Simulation summary

We ran DFT (r2SCAN) on AlWCO in P3m1 and found that its density of states within about 0.2 eV of the Fermi energy is 0.409 states/eV per atom and its mean magnitude of the group velocity on the Fermi surface is 3.368 10⁵ m/s.
In experiments on LaNbO4 (monoclinic, C2/c), the density is 5.906 g/cm³ (powder, X-ray density, XRD unit cell). When lanthanum niobate in Cmmm is calculated with DFT (PBE), the a-axis lattice constant is 7.261 Å, the b is 7.472 Å, the lattice constant c is 3.311 Å, the mass density is 5.469 g/cm3 and the average nearest-neighbor distance is 2.062 Å.
We ran r2SCAN+rVV10 on Ir2Al9 in P21/c (-2.4% uniaxial strain along [001]) and found that its calculated bandgap energy is 0.0 eV.
Experimentally, Pt3Fe (Pm-3m) has an ordered moment of 3.3 μB (for Fe). We ran DFT (PBEsol) on Pt3Fe in R-3m and found that its density of states within about 0.2 eV of the Fermi energy is 0.975 states/eV per atom, its mean magnitude of the group velocity on the Fermi surface is 4.468 10⁵ m/s, its spin polarization around the Fermi energy is 1.10 % and its largest on-site spin moment is 2.958 μB.
We ran WC on Cu2Ga2HfSnO8 in Imm2 and found that its density of states within about 0.4 eV of the Fermi energy is 0.301 states/eV per atom, its spin polarization around the Fermi energy is -36.89 % and its largest on-site spin moment is 0.177 μB.
When K3MnTi7O17 in Cm is calculated with PBE+U, the largest on-site spin moment is 3.830 μB.
When NaPt3C in P6/mmm is calculated with DFT (r2SCAN), the density of states within about 0.2 eV of the Fermi energy is 0.197 states/eV per atom.
When FeCoPtNi in Pmmm is calculated with DFT (LDA), the enthalpy of formation is -0.1 eV atom⁻¹.
We ran optB86b-vdW on ordered Hg0.5Zn0.5SnO2 in P4/nmm (remark: doubtful: it includes the strain energy of another functional's geometry) and found that its enthalpy of formation is -1.1 eV atom⁻¹.
We ran DFT (PBE) on SnGe3HfSiN8 in Pm (+1.5% uniaxial strain along [100], other dimensions held) and found that its elastic strain energy is 1.664 meV per atom and its uniaxial stress (tension positive) is 2.689 GPa.
When ordered Ta0.5Nb0.5WSe4 in Pmm2 is calculated with GFN1-xTB (tight binding) (remark: without LO-TO splitting), the highest Γ-point phonon frequency is 298 cm-1.
When YSc2Al2N5 in R3m is calculated with MACE-MPA-0+D3(BJ) (machine-learned potential), the frequency of the lowest Γ-point optical mode (negative values denote imaginary frequencies) is 113.8 cm-1.
When ordered WS0.75Se1.25 in P3m1 (-2% biaxial strain in the (0001) plane) is calculated with revTPSS, the harmonic mean of the directional hole effective masses is 1.040 m_e.
When Mg2ZnO3 in P-3m1 (-3.6% uniaxial strain along [0001], other dimensions held) is calculated with DFT (r2SCAN), the static ε_r is 12.
When Rb3InO2 in R-3c is calculated with DFT (PBE), the volume is 33 Å^3/atom.
We ran HSE06@PBE on BaCaLuAsO6 in P42/mmc (+2% biaxial strain in the (001) plane) and found that its calculated minimum direct band gap is 4.528 eV.
When ordered MgSn0.5Ge0.5O3 in R3 (+2.25% shear strain between [1-100] and [0001]) is calculated with rigid-ion Morse (force field), the elastic strain energy is 0.962 meV per atom and the stress in shear is 1.278 GPa.
When Ca2PbSnF8 in P4mm is calculated with PBE+D3 (remark: doubtful: it includes the strain energy of another functional's geometry), the enthalpy of formation is -3.0 eV atom⁻¹.
We ran LDA+U on K2AgFeF6 in Fm-3m (+2% uniaxial strain along [111]) (remark: not the ground state) and found that its largest on-site spin moment is 4.344 μB, its elastic strain energy is 0.146 meV per atom and its uniaxial stress (tension positive) is 0.160 GPa.
We ran DFT (LDA) on Ge2Cr2O5 in P-3m1 and found that its density of states within about 0.2 eV of the Fermi energy is 0.538 states/eV per atom, its spin polarization around the Fermi energy is 65.82 % and its largest on-site spin moment is 2.076 μB.
We ran WC on Nb2O4Se in C2/m (at 6 GPa) and found that its density of states within about 0.2 eV of the Fermi energy is 0.384 states/eV per atom.
We ran DFT (PBEsol) on ordered Al2Sn0.5Si0.5O5 in Amm2 (remark: without LO-TO splitting) and found that its highest Γ-point phonon frequency is 909 cm-1.
In experiments on unstrained Cu2HgGeS4 (high-temperature orthorhombic, Pmn21), the band gap is 1.6 eV. When stannite Cu2HgGeS4 in I-42m (+1.5% uniaxial strain along [110]) is calculated with DFT (PBEsol), the calculated bandgap energy is 0.0 eV.
We ran DFT (PBE) on ZrSnS2Se2 in C2 (-3% uniaxial strain along [010]) and found that its a-axis lattice constant is 8.779 Å, its b is 10.23 Å, its lattice constant c is 6.183 Å, its mass density is 3.595 g/cm3, its average nearest-neighbor distance is 2.467 Å and its minimum first-shell coordination distance d_min of Se is 2.552 Å.
When Mn2Co2N in P4/mmm (+2% biaxial strain in the (110) plane) is calculated with PET-OMat-S (machine-learned potential), the volume is 11 Å^3/atom.
When H2TaNbO6 in R3 is calculated with DFT (PBEsol), the harmonic mean of the directional hole effective masses is 0.890 m_e.
We ran DFT (PBE) on a free-standing 2D crystal of SnBiSbTe4 (+3% biaxial strain in its plane) and found that its calculated minimum direct band gap is 0.793 eV.
We ran DFT (PBE) on KMnS2 in C2/c (+0.8% uniaxial strain along [100]) and found that its a-axis lattice constant is 7.174 Å, its b is 11.46 Å, its lattice constant c is 5.241 Å, its mass density is 2.630 g/cm3, its average nearest-neighbor distance is 2.470 Å and its minimum first-shell coordination distance d_min of K is 3.331 Å.
When Hf3IrSi4 in Pm (on the lattice of Ti3IrSi4) is calculated with DFT (PBE), the density of states within about 0.2 eV of the Fermi energy is 0.363 states/eV per atom.
We ran GFN1-xTB (tight binding) on ordered AlP0.2As0.8 in R3m and found that its elastic stiffness constant C44 is 25.29 GPa, its isotropic Poisson ratio (VRH) is 0.310, its estimated Vickers hardness (empirical correlation) is 4.448 GPa, its polycrystalline longitudinal elastic wave velocity v_l is 5.465 km s⁻¹, its polycrystalline transverse sound velocity is 2.868 km s⁻¹ and its θ_D^el is 343.0 K.
When ordered Hf0.5Zr0.5N in P-6m2 is calculated with WC, the density of states within about 0.2 eV of the Fermi energy is 0.263 states/eV per atom.
When Cd2SeTe in P3m1 (+2.4% biaxial strain in the (0001) plane) is calculated with HSE06@PBE, the calculated bandgap energy is 0.8 eV.